Calculated properties

| formula | case | method | remark | log10 of the uptake rate ratio of W(110) to Si3N4 at 250 °C | log10 of the uptake rate ratio of W(110) to Si3N4 at 400 °C | log10 of the uptake rate ratio of W(110) to Si3N4 at 550 °C |
|---|---|---|---|---|---|---|
| clean W(110) vs. a-Si3N4, σ(NH2) = 4.3 nm⁻², σ(NH) = 4.3 nm⁻² | initial uptake of MoCl5 after the inhibitor N,N-dimethylaniline (100 Pa; a layer with a one-molecule gap in each cell wherever it stays), P_prec = 10 Pa | transition-state theory on r²SCAN+rVV10 (no better than guessing on published processes) | this method missed its lab check on sticking probabilities; first steps on ideal surfaces, not a film's selectivity; one patch of a glass that a learned potential made; the slab has a lower form; this approach missed its lab check on selectivity; uptake on Si3N4 may be too high; uptake on W(110) may be too high | 0.0 | 0.1 | 0.5 |